Simulation summary

C18H34MnN4O14 [P-1, No. 2] was studied in r²SCAN+rVV10, where its mean Bader charge (N) equals -1.36 e, its mean Bader charge (H) equals 0.35 e, its mean Bader charge (Mn) equals 1.60 e, its mean Bader charge (C) equals 0.55 e and its mean Bader charge (O) equals -1.29 e. Within r2SCAN, Ba3Pd2 [R-3c] is found to have a states at the Fermi level of 0.51 per eV per atom. Within r2SCAN, SnIn2Ca [P4/mmm, No. 123] is found to have a shear modulus of 17.1 GPa, a Young's modulus of 45.5 GPa, a Poisson ratio of 0.33, a density of 6.19 g/cm³, a hydrostatic bulk modulus of 45.0 GPa and a universal anisotropy index of 0.12. ordered SeI0.5Br0.5 [C2/c, No. 15] was studied in r²SCAN+rVV10, where its hole mass (at 13° from [101]) equals 0.15 m_e, its hole mass (at 15° from [10−1]) equals 0.99 m_e and its hole mass (along b) equals 9.1 m_e.